{"formula": "K2CdVCl6", "sg": "Fm-3m", "xc": "r²SCAN+U+rVV10", "energy above hull [meV/atom]": 58, "density [g/cm³]": 2.93}